r2SCAN, with independent particles run on SnV6O12 [R-3] finished: optical constant k of the film at 248 nm = 0.86, film RI at 248 nm = 2.91
r2SCAN, with independent particles run on 1T-TiTe2 [P-3m1] finished: optical constant k of the film at 248 nm = 2.06, film RI at 248 nm = 1.58
r2SCAN, with independent particles run on PdAuSb2 [P-3m1] finished: optical constant k of the film at 248 nm = 2.03, film RI at 248 nm = 1.64
r2SCAN+U with the gap of HSE06, with independent particles run on mullite-type Bi2Fe4O9 finished: optical constant k of the film at 248 nm = 0.85, film RI at 248 nm = 2.77
r2SCAN with the gap of HSE06, with independent particles run on Fe3 O3 Se2 Sr2 [Pbam] finished: optical constant k of the film at 248 nm = 0.58, film RI at 248 nm = 2.69
r2SCAN with the gap of HSE06, with independent particles run on 10H-SiC [P3m1] finished: optical constant k of the film at 248 nm = 0.09, film RI at 248 nm = 3.14
r2SCAN, with independent particles run on As3 Cu1 Sn2 [Cc] finished: optical constant k of the film at 248 nm = 2.83, film RI at 248 nm = 2.01
r2SCAN, with independent particles run on O5 Ru2 [C2/c] finished: optical constant k of the film at 248 nm = 1.32, film RI at 248 nm = 2.05